crystal; space group; case; method; mean atomic volume [Å3/atom]
Sr8SnPbO12; R-3; +2% uniaxial strain along [11-20]; PBEsol; 15.7
Hf2TaSe4Te2; C2/m; -; rev-vdW-DF2; 25.8
LuScO3; R3m; -; PBEsol; 13.0
GeSnO4; C2; at 7.5 GPa; r2SCAN; 13.2